Computed values

Formula	Space group	Functional	Remark	RhSb3S8–RhSb3Se8 mixing energy (R-3m endmembers as reference) [meV per atom]
RhSb3Se6S2	C2/m	LAK	doubtful: it includes the strain energy of another functional's geometry	3.405